| formula | space group | method | result |
|---|---|---|---|
| MgNbSc2 | Cmmm, no. 65 | r²SCAN | ρλ product along the least favorable axis 16.7 ×10⁻¹⁶ Ω m² |
| AuBa2P | R-3m, no. 166 | r2SCAN+rVV10 shifted to the HSE06 gap | n_o(589 nm) 3.90; refractive index at 589 nm for light polarized along c 4.03 |
| Au3Hf2Ir | P4mm, no. 99 | r²SCAN | average Bader charge of Hf 1.89 e; average Bader charge of Ir -1.16 e; average Bader charge of Au -0.87 e |
| Ba2S6Th | P4_2/nmc, no. 137 | r2SCAN+rVV10 | barium electric field gradient (V_zz) 5.54 ×10²¹ V/m²; Ba-site field-gradient asymmetry parameter 0.77; size of the Ba NMR quadrupolar coupling C_Q 31.6 MHz; frequency of the uppermost Ba NQR line 17.3 MHz; thorium electric field gradient (V_zz) 8.57 ×10²¹ V/m²; Th-site field-gradient asymmetry parameter 0.00 |